bare WC(0001), ending in W versus amorphous SiO2 with 4.1 OH per nm², initial uptake of tricarbonyl(trimethylenemethane)ruthenium with no inhibitor, precursor at 10 Pa by transition-state theory on rev-vdW-DF2//r2SCAN+rVV10 (no better than guessing on published processes) (remark: this method missed its lab check on sticking probabilities; first steps on ideal surfaces, not a film's selectivity; one patch of a glass that a learned potential made; the limits are for a further step that takes 1 s or no time; the reference surface relaxed to a lower form; the slab has a lower form; this approach missed its lab check on selectivity; uptake on WC(0001) may be too high) → lower limit of log10 of the uptake rate on WC(0001) over that on SiO2 at 250 °C 7.9, lower limit of log10 of the uptake rate on WC(0001) over that on SiO2 at 350 °C 7.5, log10(r_WC(0001)/r_SiO2) upper bound (250 °C) 10.3, log10(r_WC(0001)/r_SiO2) upper bound (350 °C) 11.6